{"formula": "Nb4SiBi2", "case": "(100)-oriented film, about 10 Å thick (on the ordered crystal's own axes), with Ta for the outermost Nb", "xc": "r2SCAN", "work function [eV]": 4.43}
{"formula": "Ag2SO3 (silver sulphite)", "sg": "#14", "case": "(001)-oriented surface, 9.4 Å film", "xc": "HSE06", "mean distance to the nearest neighbour [Å]": 1.763, "distance between the film's outermost nuclei [Å]": 9.233, "shortest distance between two atoms [Å]": 1.472}
{"formula": "RbHS", "sg": "Cmcm", "case": "(100) surface, 9.8 Å film", "xc": "PBEsol", "electron affinity [eV]": 1.42}
{"formula": "ordered Zr0.25Ti0.75Fe", "sg": "#123", "case": "neutral Fe monovacancy, 32-atom cell", "xc": "r2SCAN", "remark": "doubtful: the result may have an error that comes from the set-up or the analysis", "mean outward shift of the defect site's first shell of neighbours [Å]": -0.021}